interfacial Ag in the Rh(111)/Ti-TiN(111) coincidence interface (Ti-terminated TiN), interfacial solute density of one atom per 1.00 nm², 16:13 surface cells in coincidence at 13.9°, TiN side strained by -0.4% and -0.4% / RPBE (remark: not checked against measurements; an idealized interface, with no sites tried inside the TiN) / lowest segregation energy, referenced to a substitutional site in bulk Rh (negative values favour segregation) -0.32 eV
interfacial Nb in the Rh(111)/SiO2(0001) coincidence interface (crystalline SiO2, α-quartz structure, O-terminated), substitutional at the Rh site under greatest compression, 0.81 nm² per solute, 13:4 supercell matching, rotation 13.9°, in-plane strain in SiO2 of -1.5% and -1.5% / r²SCAN (remark: not checked against measurements; an idealized interface, with no sites tried inside the SiO2; may depend strongly on the coverage) / impurity segregation energy with respect to the substitutional position in bulk Rh (negative = attractive) -1.84 eV
ruthenium impurity at the CSL Σ9 (221)[1-10] symmetric tilt boundary in fcc rhodium, solute on the Rh site 3.6 Å away from the interface plane, boundary area of 0.87 nm² per solute atom / r²SCAN (remark: this method missed its lab check) / impurity segregation energy with respect to the substitutional position in bulk Rh (negative = attractive) -0.05 eV